First-principles data

At the hybrid DFT (HSE06) level, V5Se3S (Cm) (remark: doubtful: it includes the strain energy of another functional's geometry) shows a V5Se4–V5S4 mixing energy (I4/m endmembers as reference) of 4.140 meV/atom.